At the MACE-MPA-0 (machine-learned potential) level, rhombohedral YFeO$_3$ (space group No. 148) (remark: without LO-TO splitting) shows an ω$_{max}$(Γ) of 582 1/cm.